Relaxed structures from a DFT study of these cases, among others:
- the reaction O(surface) + 2 HBr(g) → 2 Br(surface) + H2O(g) on initially bare tetragonal SrTiO3(001), SrO-ended, after replacing 0.8 O per nm² by 2 Br each
- the reaction O(surface) + Br2(g) → 2 Br(surface) + 1/2 O2(g) on initially bare tetragonal SrTiO3(001), SrO-ended, after replacing 0.8 O per nm² by 2 Br each
- the removal of one surface atom as SrBr2(g) on initially bare tetragonal SrTiO3(001), SrO-ended, after replacing 0.8 O per nm² by 2 Br each
- the reaction O(surface) + 2 HBr(g) → 2 Br(surface) + H2O(g) on initially bare tetragonal SrTiO3(001), SrO-ended, after replacing 2.5 O per nm² by 2 Br each
- the reaction O(surface) + Br2(g) → 2 Br(surface) + 1/2 O2(g) on initially bare tetragonal SrTiO3(001), SrO-ended, after replacing 2.5 O per nm² by 2 Br each
- the removal of one surface atom as SrBr2(g) on initially bare tetragonal SrTiO3(001), SrO-ended, after replacing 2.5 O per nm² by 2 Br each
- the reaction O(surface) + 2 HBr(g) → 2 Br(surface) + H2O(g) on initially bare tetragonal SrTiO3(001), SrO-ended, after replacing 5.0 O per nm² by 2 Br each
- the reaction O(surface) + Br2(g) → 2 Br(surface) + 1/2 O2(g) on initially bare tetragonal SrTiO3(001), SrO-ended, after replacing 5.0 O per nm² by 2 Br each

They can include metastable forms and reference structures, such as a clean host or a free molecule. Learned potentials proposed many of the starting structures, and made any amorphous part.

The surface at one coverage (Br2O55Sr24Ti16), relaxed in r2SCAN+rVV10 with the first 40 atoms held:
97
Lattice="11.0046 0 0 0 11.0046 0 0 0 27" pbc="T T F"
O 5.495 0.001 2
O 10.998 0.001 2
O 2.754 2.752 2
O 8.257 2.752 2
O 5.495 5.503 2
O 10.998 5.503 2
O 2.754 8.255 2
O 8.257 8.255 2
Sr 2.751 0.003 2.193
Sr 8.253 0.003 2.193
Sr 5.499 2.754 2.193
Sr 11.001 2.754 2.193
Sr 2.751 5.505 2.193
Sr 8.253 5.505 2.193
Sr 5.499 8.256 2.193
Sr 11.001 8.256 2.193
Ti 5.501 0.002 3.918
Ti 11.003 0.002 3.918
O 1.31 1.441 3.95
O 6.812 1.441 3.95
Ti 2.749 2.753 3.918
Ti 8.252 2.753 3.918
Ti 5.501 5.505 3.918
Ti 11.003 5.505 3.918
O 1.31 6.943 3.95
O 6.812 6.943 3.95
Ti 2.749 8.256 3.918
Ti 8.252 8.256 3.918
O 4.061 1.313 3.957
O 9.564 1.313 3.957
O 4.188 4.064 3.958
O 9.69 4.064 3.958
O 1.437 4.192 3.951
O 6.939 4.192 3.951
O 4.061 6.816 3.957
O 9.564 6.816 3.957
O 4.188 9.567 3.958
O 9.69 9.567 3.958
O 1.437 9.694 3.951
O 6.939 9.694 3.951
O 5.454 0.05 5.928
O 0.031 0.074 5.913
Sr 5.574 2.736 5.919
O 8.266 2.734 5.9
Sr 10.928 2.765 5.924
O 0.035 5.461 5.92
O 5.428 5.486 5.927
Sr 8.266 5.512 5.936
Sr 2.756 5.577 5.936
O 2.773 8.234 5.909
Sr 10.992 8.244 5.927
O 8.249 8.253 5.894
Sr 2.747 10.929 5.928
Sr 8.249 10.999 5.929
O 2.762 2.752 5.962
Sr 5.507 8.248 5.952
Ti 2.757 2.765 7.755
O 6.79 4.015 7.795
O 6.968 6.789 7.837
O 9.718 6.963 7.848
O 1.275 9.568 7.786
O 6.792 9.552 7.843
O 9.542 9.718 7.831
O 6.951 1.297 7.88
O 9.707 1.461 7.874
Ti 8.25 2.764 7.901
O 9.547 4.205 7.878
O 1.476 6.771 7.866
Ti 8.251 8.248 7.896
Ti 2.751 8.264 7.929
O 4.022 9.732 7.888
Ti 0.005 11.002 7.928
O 1.296 3.985 8.026
Ti 0.035 5.509 7.968
Ti 5.509 5.503 7.964
O 4.218 6.978 8.01
Ti 5.506 10.992 7.969
O 1.495 1.329 8.062
O 4.174 1.508 8.069
O 3.98 4.199 8.073
Sr 10.869 2.745 9.696
Sr 5.649 2.781 9.716
Sr 8.273 5.536 9.678
Sr 10.969 8.281 9.671
Sr 2.744 10.872 9.739
Sr 8.261 10.977 9.653
O 8.249 2.763 9.823
O 5.71 5.408 9.786
O 10.949 5.564 9.836
Sr 5.585 8.243 9.838
O 8.253 8.268 9.801
O 2.542 8.357 9.768
O 5.575 10.94 9.838
O 10.94 10.938 9.819
Sr 2.819 5.751 9.904
Br 2.733 2.749 11.106
Br 4.229 7.125 12.337

The surface at one coverage (Br2O55Sr24Ti16), relaxed in r2SCAN+rVV10 with the first 40 atoms held:
97
Lattice="11.0046 0 0 0 11.0046 0 0 0 27" pbc="T T F"
O 5.495 0.001 2
O 10.998 0.001 2
O 2.754 2.752 2
O 8.257 2.752 2
O 5.495 5.503 2
O 10.998 5.503 2
O 2.754 8.255 2
O 8.257 8.255 2
Sr 2.751 0.003 2.193
Sr 8.253 0.003 2.193
Sr 5.499 2.754 2.193
Sr 11.001 2.754 2.193
Sr 2.751 5.505 2.193
Sr 8.253 5.505 2.193
Sr 5.499 8.256 2.193
Sr 11.001 8.256 2.193
Ti 5.501 0.002 3.918
Ti 11.003 0.002 3.918
O 1.31 1.441 3.95
O 6.812 1.441 3.95
Ti 2.749 2.753 3.918
Ti 8.252 2.753 3.918
Ti 5.501 5.505 3.918
Ti 11.003 5.505 3.918
O 1.31 6.943 3.95
O 6.812 6.943 3.95
Ti 2.749 8.256 3.918
Ti 8.252 8.256 3.918
O 4.061 1.313 3.957
O 9.564 1.313 3.957
O 4.188 4.064 3.958
O 9.69 4.064 3.958
O 1.437 4.192 3.951
O 6.939 4.192 3.951
O 4.061 6.816 3.957
O 9.564 6.816 3.957
O 4.188 9.567 3.958
O 9.69 9.567 3.958
O 1.437 9.694 3.951
O 6.939 9.694 3.951
Sr 2.827 0.004 5.928
O 2.673 2.722 5.913
O 8.29 2.719 5.92
Sr 5.511 2.764 5.927
Sr 10.99 2.827 5.924
O 0.02 5.486 5.9
Sr 2.756 5.506 5.929
O 5.506 5.502 5.894
Sr 8.243 5.489 5.936
Sr 0.015 8.181 5.918
O 2.697 8.305 5.928
O 8.266 8.33 5.928
O 5.525 10.98 5.909
Sr 8.178 11 5.937
Sr 5.507 8.248 5.951
O 0.003 10.989 5.962
O 4.188 1.476 7.784
O 4.037 4.213 7.83
O 6.966 6.786 7.837
O 4.203 6.963 7.839
O 9.741 6.966 7.792
Ti 10.991 10.997 7.755
Ti 5.491 -0.001 7.929
O 6.984 1.274 7.869
Ti 2.752 2.745 7.929
O 1.289 4.048 7.878
O 6.792 4.036 7.851
O 9.549 4.208 7.877
Ti 5.506 5.504 7.897
Ti 10.991 5.505 7.901
O 1.454 6.804 7.882
O 4.023 9.733 7.886
O 9.771 1.455 8.022
Ti 8.246 2.715 7.968
Ti 2.763 8.249 7.968
Ti 8.25 8.245 7.962
O 6.777 9.536 8.012
O 1.422 1.255 8.063
O 1.242 9.581 8.073
O 9.556 9.775 8.072
Sr 2.881 0.005 9.739
Sr 5.474 2.784 9.67
Sr 0.002 2.886 9.696
Sr 2.778 5.493 9.653
Sr 8.217 5.482 9.679
Sr 10.971 8.106 9.716
O 5.396 0.207 9.767
O 2.82 2.815 9.819
O 8.196 2.808 9.836
O 5.486 5.503 9.801
O 10.989 5.506 9.823
O 8.349 8.045 9.785
O 2.82 8.18 9.837
Sr 5.509 8.171 9.838
Sr 8.004 10.932 9.904
Br 0 0.018 11.107
Br 6.628 9.529 12.336

The surface at one coverage (Br6O53Sr24Ti16), relaxed in r2SCAN+rVV10 with the first 40 atoms held:
99
Lattice="11.0046 0 0 0 11.0046 0 0 0 27" pbc="T T F"
O 5.495 0.001 2
O 10.998 0.001 2
O 2.754 2.752 2
O 8.257 2.752 2
O 5.495 5.503 2
O 10.998 5.503 2
O 2.754 8.255 2
O 8.257 8.255 2
Sr 2.751 0.003 2.193
Sr 8.253 0.003 2.193
Sr 5.499 2.754 2.193
Sr 11.001 2.754 2.193
Sr 2.751 5.505 2.193
Sr 8.253 5.505 2.193
Sr 5.499 8.256 2.193
Sr 11.001 8.256 2.193
Ti 5.501 0.002 3.918
Ti 11.003 0.002 3.918
O 1.31 1.441 3.95
O 6.812 1.441 3.95
Ti 2.749 2.753 3.918
Ti 8.252 2.753 3.918
Ti 5.501 5.505 3.918
Ti 11.003 5.505 3.918
O 1.31 6.943 3.95
O 6.812 6.943 3.95
Ti 2.749 8.256 3.918
Ti 8.252 8.256 3.918
O 4.061 1.313 3.957
O 9.564 1.313 3.957
O 4.188 4.064 3.958
O 9.69 4.064 3.958
O 1.437 4.192 3.951
O 6.939 4.192 3.951
O 4.061 6.816 3.957
O 9.564 6.816 3.957
O 4.188 9.567 3.958
O 9.69 9.567 3.958
O 1.437 9.694 3.951
O 6.939 9.694 3.951
O 5.519 0.011 5.909
Sr 8.188 0.051 5.948
O 8.252 2.712 5.888
Sr 10.937 2.837 5.937
O 0.041 5.518 5.899
O 5.532 5.506 5.917
O 2.699 8.263 5.902
O 8.237 8.305 5.938
O 0.052 0.045 5.961
O 2.674 2.675 5.959
Sr 5.559 2.772 5.974
Sr 8.209 5.464 5.981
Sr 2.74 5.57 6.004
Sr 0.076 8.17 5.986
Sr 5.448 8.226 5.96
Sr 2.831 10.908 5.959
O 9.567 4.158 7.747
O 6.92 1.36 7.831
Ti 2.716 2.756 7.764
O 4.185 6.951 7.777
O 9.648 6.953 7.823
Ti 8.292 8.223 7.755
O 4.139 9.664 7.835
Ti 0.025 10.97 7.773
Ti 8.28 2.769 7.91
O 1.297 4.027 7.904
O 4.094 4.09 7.872
O 6.841 4.109 7.922
O 1.382 9.677 7.914
Ti 5.51 10.99 7.942
O 4.112 1.423 7.964
O 9.732 1.406 7.952
Ti 5.394 5.489 8.007
Ti 10.999 5.504 7.98
O 1.353 6.886 7.957
O 6.957 6.905 7.989
Ti 2.736 8.19 7.999
O 6.914 9.611 7.993
O 9.6 9.735 7.983
O 1.419 1.353 8.22
Sr 8.168 0.108 9.71
Sr 5.66 2.689 9.749
Sr 5.433 8.274 9.717
O 5.541 0.069 9.8
O 8.317 2.716 9.773
Sr 10.929 2.896 9.771
O 10.684 5.398 9.765
O 5.466 5.598 9.839
O 2.841 8.385 9.801
Sr 2.922 10.896 9.771
Sr 8.125 5.309 9.864
Sr 0.533 7.649 10.335
Br 8.42 8.209 10.826
Br 2.847 2.842 10.944
Br 0.034 10.921 10.957
Sr 4.215 5.581 11.974
Br 6.647 3.885 12.445
Br 1.382 6.092 12.714
Br 5.005 8.324 12.661

The surface at one coverage (Br12O50Sr24Ti16), relaxed in r2SCAN+rVV10 with the first 40 atoms held:
102
Lattice="11.0046 0 0 0 11.0046 0 0 0 27" pbc="T T F"
O 5.495 0.001 2
O 10.998 0.001 2
O 2.754 2.752 2
O 8.257 2.752 2
O 5.495 5.503 2
O 10.998 5.503 2
O 2.754 8.255 2
O 8.257 8.255 2
Sr 2.751 0.003 2.193
Sr 8.253 0.003 2.193
Sr 5.499 2.754 2.193
Sr 11.001 2.754 2.193
Sr 2.751 5.505 2.193
Sr 8.253 5.505 2.193
Sr 5.499 8.256 2.193
Sr 11.001 8.256 2.193
Ti 5.501 0.002 3.918
Ti 11.003 0.002 3.918
O 1.31 1.441 3.95
O 6.812 1.441 3.95
Ti 2.749 2.753 3.918
Ti 8.252 2.753 3.918
Ti 5.501 5.505 3.918
Ti 11.003 5.505 3.918
O 1.31 6.943 3.95
O 6.812 6.943 3.95
Ti 2.749 8.256 3.918
Ti 8.252 8.256 3.918
O 4.061 1.313 3.957
O 9.564 1.313 3.957
O 4.188 4.064 3.958
O 9.69 4.064 3.958
O 1.437 4.192 3.951
O 6.939 4.192 3.951
O 4.061 6.816 3.957
O 9.564 6.816 3.957
O 4.188 9.567 3.958
O 9.69 9.567 3.958
O 1.437 9.694 3.951
O 6.939 9.694 3.951
O 10.996 0.015 5.934
O 8.279 2.725 5.904
O 2.665 2.824 5.937
O 0.042 5.431 5.93
O 5.485 5.503 5.927
O 2.784 8.239 5.897
O 5.546 10.94 5.929
Sr 8.263 0.07 5.992
Sr 5.577 2.766 6.006
Sr 10.917 2.765 6.002
Sr 8.26 5.44 6.012
Sr 2.752 5.588 5.975
Sr 0.063 8.268 6.004
Sr 5.434 8.254 6.002
O 8.169 8.329 5.952
Sr 2.745 10.926 6.009
O 4.117 1.384 7.691
Ti 2.777 2.755 7.749
O 9.629 6.893 7.679
Ti 0.039 0.025 7.794
Ti 5.454 0.048 7.764
O 6.909 1.302 7.843
O 6.858 4.106 7.77
Ti 5.551 5.519 7.781
Ti 10.953 5.57 7.794
O 1.425 6.803 7.8
Ti 8.296 8.26 7.806
O 1.349 9.61 7.774
O 1.343 1.401 7.892
O 9.668 4.104 7.883
O 4.057 4.152 7.889
O 6.838 6.894 7.867
O 4.162 9.603 7.881
O 9.559 9.671 7.881
O 9.679 1.33 7.97
O 4.183 6.826 7.966
Ti 8.162 2.824 8.058
O 1.354 4.105 8.102
Ti 2.658 8.335 8.057
O 6.834 9.63 8.099
Sr 8.251 0.038 9.738
Sr 2.766 5.552 9.66
Sr 10.864 2.835 9.768
Sr 5.391 8.29 9.759
O 8.331 2.603 9.867
O 2.808 8.092 9.861
Br 10.912 5.875 10.516
Br 5.276 0.357 10.578
Br 5.66 5.309 10.619
Br 8.3 8.148 10.593
Br 0.182 10.871 10.616
Br 2.767 2.703 10.762
Sr 7.387 3.188 11.917
Sr 1.722 8.547 11.893
Br 4.721 8.198 12.816
Br 10.213 3.239 12.948
Br 8.059 0.359 13.001
Sr 2.075 3.103 13.593
Br 1.98 6.024 13.579
Sr 5.215 10.944 13.552
Br 2.21 0.04 13.947
Br 5.104 2.92 14.092
